Mn3Pt in Pm-3n, two-up, one-down spin sequence
functional: DFT-LDA
density of states within about 0.2 eV of the Fermi energy: 1.399 states/eV per atom
spin polarisation of the electronic states near the Fermi level: 9.61 %
largest local spin magnetic moment μ_spin: 1.723 μB
measured: Mn3Pt (cubic, Pm-3m): ordered moment 3 μB (for Mn, 77 K)

LiNbPtZn in F-43m
functional: N12
E_f: -0.4 eV/atom

SnGe3Se3Te in Pm, +2.25% shear, axes [010] and [100]
functional: DFT-LDA
remark: doubtful: the gap is so narrow that the bands may be inverted
directionally averaged hole effective mass (harmonic mean): 0.270 m₀

C14H14I6Sn in Cc
functional: r²SCAN+rVV10
m_e*: 0.43 m₀

Sr2RuZnO6 in C2/m
functional: SOGGA
total magnetic moment per atom: 0.2 μ_B/atom

Ge6Si5C3 in Cm, -2% uniaxial deformation along [001]
functional: DFT (r2SCAN)
density of states within about 0.4 eV of the Fermi energy: 0.046 states/eV per atom
strain energy: 3.487 meV atom⁻¹
σ_uniaxial (tensile > 0): -3.263 GPa

PbCd2S3 in C2/c
functional: PET-OMAD-S (machine-learned potential)
remark: without LO-TO splitting
maximum zone-center phonon frequency (no LO-TO splitting): 265 cm^-1

GeH4 in I-43m
functional: SCAN+rVV10
atomic volume: 14 A^3/atom

BiZnPTe in R-3m, -1% isotropic strain within the (0001) plane
functional: HSE06+D3
calculated band gap E_g: 0.8 eV

ScAuAg in I4mm
functional: MACE-MPA-0 (machine-learned potential)
remark: without LO-TO splitting
maximum zone-center phonon frequency (no LO-TO splitting): 200 cm^-1

VW2 in P21/m
functional: DFT-LDA
remark: doubtful: it includes the strain energy of another functional's geometry
E_f: 0.0 eV/atom

Eu2BiSb2 in Immm, +2% uniaxial strain along [010]
functional: DFT (r2SCAN)
calculated band gap E_g: 0.0 eV